crystal  symmetry  system  functional  remark  result
cubic PdTlF₃  Pm3̄m, no. 221  neutral F interstitial (Fᵢ), 40-atom cell  DFT (r2SCAN)  -  density of states N(E) averaged over approximately E_F ± 0.4 eV 0.276 states/eV per atom
hexagonal WV₂B₆  P6/mmm, no. 191  -  DFT (LDA)  doubtful: it includes the strain energy of another functional's geometry  formation energy -0.6 eV/atom
YFePdSi2  I-4m2  neutral Fe interstitial, 25-atom cell, from the pure elements  hybrid DFT (HSE06)  doubtful: it includes the strain energy of another functional's geometry  defect formation enthalpy ΔH_f 3.9 eV
ilmenite nickel titanate  -  -  PBEsol+DMFT  not the ground state  highest long-lived on-site d-electron moment in the paramagnetic (PM) phase 1.855 μB; largest instantaneous d-shell moment m_inst 1.899 μB
rhombohedral TiHf₂S₃Se₃  R3, no. 146  -  HSE06+D3  -  theoretical band gap 0.9 eV
monoclinic SnPb₄STe₄ (010) surface  Cm, no. 8  4.6 Å film  HSE03  -  conduction band minimum below the vacuum level 3.4 eV
tetragonal HgRb₂O₂  I4/mmm, no. 139  Hg-site Ga (Ga_Hg), 1 in 9  DFT (r2SCAN)  -  unit-cell parameter a 4.140 angstrom; c lattice constant 14.21 angstrom; average distance from the dopant site to its 2 nearest neighbors 1.760 angstrom; relative change in volume per atom -0.032 %
tetragonal CoZr₂  I4/mcm, no. 140  -  DFT (PBEsol)  -  density of states N(E) averaged over approximately E_F ± 0.4 eV 1.184 states/eV per atom